DFT results

reactant complex of the gas-phase oxidative addition Ir(MeCp) + H2S → IrH(MeCp)(SH), 2S+1 = 3 / ωB97M-V//ωB97X-D3(BJ) (remark: not checked against measurements; strong spin-orbit coupling is left out) / enthalpy at 298 K relative to the separated reactants: -159.4 kJ/mol
pre-reaction complex of the gas-phase protolysis SiBr<sub>2</sub>(OH)<sub>2</sub> + H<sub>2</sub>O → SiBr(OH)<sub>3</sub> + HBr, spin multiplicity 1 / ωB97M-V//ωB97X-D3(BJ) (remark: not checked against measurements) / enthalpy at 298 K relative to the separated reactants: -30.2 kJ/mol
the reactant complex of the gas-phase ligand exchange YCp3 + Al(CH3)3 → Y(CH3)Cp2 + Al(CH3)2Cp, singlet / r2SCAN-D4//ωB97X-D3(BJ) (remark: not checked against measurements) / enthalpy at 298 K relative to the separated reactants: -43.0 kJ/mol
product complex (PC) for the ligand exchange TiI₄(g) + In(CH₃)₃(g) → Ti(CH₃)I₃(g) + In(CH₃)₂I(g), spin multiplicity 1 / PBE0-D3(BJ)//ωB97X-D3(BJ) (remark: not checked against measurements) / enthalpy at 298 K relative to the separated reactants: -74.5 kJ/mol